Calculated properties

Within PBEsol on HSE06 geometries, a pair made of N-site O and Si-site Ge in beta-Si3N4 (charge 0, spin 1/2, on the N site with 3 Si at a mean 1.73 Å, about Cs symmetry, nucleus: N with 2 Si at 1.72 Å and 1 Ge at 1.84 Å, 1.84 Å from the atom with the most spin) (remark: this charge is never the stable one) is found to have an isotropic ¹⁴N hyperfine coupling a of 11.2 MHz, an axial ¹⁴N hyperfine coupling b (A∥ = a + 2b) of 7.52 MHz, a quadrupole coupling eQVzz/h of ¹⁴N of -1.81 MHz and a net spin on the atom (in its Voronoi cell) of 0.136 electrons.